DFT results

When NbRuPtZn [No. 119] is calculated with DFT (r2SCAN), the average Bader volume of Nb is 12.3 Å³, the average Bader volume of Ru is 16.8 Å³, the average Bader volume of Pt is 19.3 Å³ and the average Bader volume of Zn is 11.3 Å³.
When Mn₂SnF₆ [No. 162] is calculated with r²SCAN+U, the pressure coefficient of the band gap dE_g/dP is -64.2 meV/GPa, the theoretical band-gap deformation potential dE_g/d ln V is 3.91 eV, the logarithmic derivative of the magnetic moment with respect to volume is 0.00 and the bulk modulus −V(∂P/∂V) is 61.0 GPa.
We ran r²SCAN + SOC on RbAlBr₄ [No. 62] and found that its r2SCAN band gap with spin-orbit coupling is 4.93 eV.
When Ru₄Al₃Ge [No. 47] is calculated with DFT (r2SCAN), the nearest-neighbour bond length d(Ru–Al) is 2.54 Å and the nearest-neighbour bond length d(Ru–Ge) is 2.54 Å.
We ran r²SCAN+U on MgNiRhO₄ [No. 74] and found that its nearest-neighbour bond length d(Mg–O) is 1.98 Å, its nearest-neighbour bond length d(Rh–O) is 1.98 Å and its nearest-neighbour bond length d(Ni–O) is 2.02 Å.
When ordered RbLiPSe₃ [No. 12] is calculated with hybrid DFT (HSE06), the theoretical band gap is 2.3 eV.
We ran r²SCAN + SOC on SrFeF5 [Cm] and found that its MAE/V is 0.035 MJ/m³ and its MCA energy is 0.023 meV per magnetic atom.
When La₂Pd₂Sb [No. 127] is calculated with DFT (r2SCAN), the σ_abs/V for a small spherical nanoparticle in water at λ = 400–700 nm is 16 μm²/μm³ and the σ_abs/V for a small spherical nanoparticle in water at λ = 700–1350 nm is 5.5 μm²/μm³.
When BaZn₃(BO₃)₂F₂ [No. 147] is calculated with DFT (r2SCAN), the density of states effective mass for electrons is 0.46 m₀, the conduction band effective density of states Nc at room temperature is 7.7e+18 per cm³, the energy offset of the second conduction band from the first is 2.27 eV, the hole effective mass mp* is 3.7 m₀, the density-of-states mass md* for holes is 16 m₀ and the effective density of states for holes at room temperature is 1.6e+21 per cm³.
We ran r²SCAN+rVV10 on C12H12N2O4S2 [C2/c] and found that its electron band mass is 4.20 m₀.
When niobyl phosphate [No. 62] is calculated with DFT (r2SCAN), the electron band mass is 4.00 m₀.
When Ca₂ZnBi₂ [No. 36] is calculated with r²SCAN+rVV10, the theoretical lowest direct bandgap is 0.35 eV and the theoretical electronic band gap Eg with SOC included is 0.00 eV.